{"formula": "a-Si0.9Ga0.1O1.42N0.35/4H-SiC", "xc": "r2SCAN with hybrid band edges", "remark": "a learned potential made the glass; this method failed a lab check: barrier for electrons", "CBM of the insulator relative to the semiconductor [eV]": 2.597}
{"formula": "PdCu3–SiGe(100) interface", "xc": "r2SCAN with HSE06 band edges", "remark": "this method failed its lab check", "n-type barrier height [eV]": 0.75, "p-type barrier height [eV]": 0.29}
{"formula": "cubic TiW(110) [bcc (110)] on an orthorhombic BaSiN2(010) substrate", "xc": "r2SCAN+rVV10 with HSE06 band edges", "remark": "this method failed a lab check: a barrier's change between two metals on one substrate", "n-type barrier height [eV]": 3.69, "p-type barrier height [eV]": 0.45}
{"formula": "TaGe2–AlGaN2(0001) interface", "xc": "r2SCAN with HSE06 band edges", "remark": "this method failed its lab check", "n-type barrier height [eV]": 1.97, "p-type barrier height [eV]": 2.21}
{"formula": "Ge impurity on the Si site at the interface between C54-phase TiSi2(010) and Si(001)", "case": "1.35×10¹⁴ cm⁻²", "xc": "HSE06", "remark": "an idealized interface; the same calculation in r2SCAN failed its lab check", "barrier height for electrons (ΦB,n) [eV]": 0.38, "Schottky barrier height for holes [eV]": 0.77}
{"formula": "TiS–AlAs(001) interface", "xc": "r2SCAN with HSE06 band edges", "remark": "this method failed its lab check", "n-type barrier height [eV]": 1.01, "p-type barrier height [eV]": 0.99}
{"formula": "a-P0.8Hf0.2O2.4/GaN", "xc": "r2SCAN with hybrid band edges", "remark": "a learned potential made the glass; this method failed a lab check: barrier for electrons", "CBM of the insulator relative to the semiconductor [eV]": 4.826}
{"formula": "Fm-3m TaN(100) on I-42d CuAlSe2(110)", "xc": "r2SCAN+rVV10 with HSE06 band edges", "remark": "this method failed a lab check: a barrier's change between two metals on one substrate", "n-type barrier height [eV]": 0.94, "p-type barrier height [eV]": 1.37}
{"formula": "LiNbO3(11−20)/Pt(001) interface", "xc": "r2SCAN+rVV10 with HSE06 band edges", "n-type barrier height [eV]": 1.54}
{"formula": "rhombohedral Ni3Se2(01-12) on a rhombohedral B(11-20) substrate", "xc": "r2SCAN+rVV10 with HSE06 band edges", "remark": "this method failed a lab check: a barrier's change between two metals on one substrate", "n-type barrier height [eV]": 2.13, "p-type barrier height [eV]": -0.08}
{"formula": "P63/mmc Pt2B(0001) on Fm-3m MgS(100)", "xc": "r2SCAN+rVV10 with HSE06 band edges", "remark": "this method failed a lab check: a barrier's change between two metals on one substrate", "n-type barrier height [eV]": 1.08, "p-type barrier height [eV]": 2.76}
{"formula": "P63/mmc C(0001) on Fm-3m RbF(100)", "xc": "r2SCAN+rVV10 with HSE06 band edges", "remark": "this method failed a lab check: a barrier's change between two metals on one substrate", "n-type barrier height [eV]": 4.57, "p-type barrier height [eV]": 3.17}
{"formula": "Pt7Cu on AlP(001)", "xc": "r2SCAN with HSE06 band edges", "remark": "this method failed its lab check", "n-type barrier height [eV]": 0.68, "p-type barrier height [eV]": 1.57}
{"formula": "Mg5Ga2–diamond(100) interface", "xc": "r2SCAN with HSE06 band edges", "remark": "this method failed its lab check", "n-type barrier height [eV]": 4.33, "p-type barrier height [eV]": 0.96}
{"formula": "MoSi2 on AlN(000-1)", "xc": "r2SCAN with HSE06 band edges", "remark": "this method failed its lab check", "n-type barrier height [eV]": 2.17, "p-type barrier height [eV]": 3.43}
{"formula": "P4/mbm V3B2(201) on Fd-3m Ge(110)", "xc": "r2SCAN+rVV10 with HSE06 band edges", "remark": "this method failed a lab check: a barrier's change between two metals on one substrate", "n-type barrier height [eV]": 0.59, "p-type barrier height [eV]": 0.09}
{"formula": "Cu(111) on LaGaO3(120) (orthorhombic perovskite structure)", "xc": "r2SCAN+rVV10 with HSE06 band edges", "n-type barrier height [eV]": 2.49}
{"formula": "amorphous Ga0.8Al0.2O1.5 on GaAs", "xc": "r2SCAN with hybrid band edges", "remark": "a learned potential made the glass; this method failed its lab check", "CBM of the insulator relative to the semiconductor [eV]": 0.15, "VBM of the semiconductor relative to the insulator [eV]": 3.63}
{"formula": "V3Pd–ZnTe(001) interface", "xc": "r2SCAN with HSE06 band edges", "remark": "this method failed its lab check", "n-type barrier height [eV]": 1.44, "p-type barrier height [eV]": 0.52}
{"formula": "Sr2TiO4(001)/Pd(001) interface", "xc": "r2SCAN+rVV10 with HSE06 band edges", "n-type barrier height [eV]": 1.29}
{"formula": "V3Pd on GaN(0001)", "xc": "r2SCAN with HSE06 band edges", "remark": "this method failed its lab check", "n-type barrier height [eV]": 0.47, "p-type barrier height [eV]": 2.68}
{"formula": "tetragonal TiSb2(112) on a rhombohedral NaBiO3(0001) substrate", "xc": "r2SCAN+rVV10 with HSE06 band edges", "remark": "this method failed a lab check: a barrier's change between two metals on one substrate", "n-type barrier height [eV]": -0.75, "p-type barrier height [eV]": 3.38}
{"formula": "Sr5Si3–Si(100) interface", "xc": "r2SCAN with HSE06 band edges", "remark": "this method failed its lab check", "n-type barrier height [eV]": 0.19, "p-type barrier height [eV]": 0.93}
{"formula": "a-SrO/SiGe", "xc": "r2SCAN with hybrid band edges", "remark": "a learned potential made the glass; this method failed its lab check", "CBM of the insulator relative to the semiconductor [eV]": 1.232, "VBM of the semiconductor relative to the insulator [eV]": 2.012}